Simulation summary

HfSb2 [P4/nmm] / PET-MAD-S 1.6 (machine-learned potential) / bulk modulus 90 GPa
LiSrP [P-6m2] / RPA@r²SCAN / ΔHf -1.06 eV atom⁻¹